First-principles data

With PBEsol, we obtain for SbSiTi in P4/nmm a lowest optical phonon frequency at Γ (imaginary shown as negative) of 122.0 1/cm. With HSE06, we obtain for In$_{\mathrm{Hg}}$ in HgK$_{2}$Se$_{4}$Sn in I$\bar{4}$2m (1 in every 4 substituted) (remark: doubtful: a missing or small moment may come from starting with too little spin, or none) a theoretical energy separation between the highest filled and lowest empty states of 0.000 eV. With BEEF-vdW, we obtain for neutral V$_{\mathrm{Hf}}$ (site 1 of 3) in CuHf$_{5}$Zn$_{4}$ in P4/mmm (40 atoms/cell) a density of states within about 0.4 eV of the Fermi energy of 0.823 states/eV per atom. With PET-OMAD-S (machine-learned potential), we obtain for MgZr2As2 in P4/mbm a formation enthalpy of -0.93 eV/atom. With HISS+SOC, we obtain for the AsBiHg(11$\bar{2}$0) surface in P3m1 (4.1-Å-thick slab) a theoretical min. direct gap of 0.772 eV. Calculations on Fe substituting for Ni in YbNi2B2C in I4/mmm (25% Fe) with HSE06 yield a density of states within about 0.4 eV of the Fermi energy of 0.362 states/eV per atom. Calculations on neutral V$_{\mathrm{As}}$ (9-fold site) in As$_{4}$Ni$_{3}$PdTiZr$_{2}$ in P1 (33-atom supercell, referenced to the pure elements) with PET-OMAD-S (machine-learned potential) yield an E$_{f}$ of 2.98 eV. Calculations on the CoTeY$_{3}$(010) surface in P2$_{1}$/m (7.8-Å-thick slab) with PBEsol yield an avg. NN distance r$_{NN}$ of 2.609 angstrom, a separation of the film's two opposite outermost atomic planes of 6.037 angstrom and a shortest interatomic distance of 2.271 angstrom. With PBEsol, we obtain for HfZrGe2 in R-3m a density of states within about 0.4 eV of the Fermi energy of 0.269 states/eV per atom. With HSE06, we obtain for the F$_{3}$Nb$_{2}$O$_{2}$(001) surface in C2/c (13.4-Å-thick slab) a density of states within about 0.2 eV of the Fermi energy of 0.263 states/eV per atom. With r²SCAN, we obtain for neutral V$_{\mathrm{Sc}}$ (10-fold site) in I$_{12}$NiSc$_{7}$ in R$\bar{3}$ (40-atom supercell, referenced to the pure elements) an E$_{f}$ of 2.18 eV. Calculations on the O$_{3}$Pb$_{2}$(001) surface in Pnma (5.9-Å-thick slab) with r2SCAN+rVV10 yield a theoretical min. direct gap of 1.715 eV. Calculations on I$_{\mathrm{Te}}$ (site 4 of 5) in HfSeTe in Cm (1 in every 10 substituted) with HSE06+D3(BJ) yield a density of states within about 0.4 eV of the Fermi energy of 0.197 states/eV per atom. Calculations on TaMoAs4 in P2/m with HSE06 yield a formation enthalpy of -0.45 eV/atom. With PBEsol, we obtain for L12 Fe$_{3}$Ga a density of states within about 0.4 eV of the Fermi energy of 0.691 states/eV per atom, an electron spin polarization in an energy window around E$_{F}$ of -12.24 % and a highest spin moment of any atom of 2.342 μ_B. Experimentally, Fe3Ga (Fm-3m) has an ordered moment of 1.5 μB (for Fe, 298 K, site A). With SevenNet-0 (machine-learned potential), we obtain for Ge$_{4}$N$_{8}$SiSn in R3m an elastic stiffness coefficient c$_{44}$ of 106.8 GPa, a largest normal-mode wavenumber at the simulation cell's Brillouin-zone center of 755.5 1/cm, an excess enthalpy over a mechanical mixture of R3m Ge$_{2}$SiN$_{4}$ and R3m Ge$_{2}$SnN$_{4}$ of 43.62 meV/atom, a ν$_{H}$ of 0.272, an empirically predicted hardness H$_{V}$ of 17.54 GPa and a longitudinal wave speed c$_{L}$ in a polycrystal of 7.732 km s⁻¹.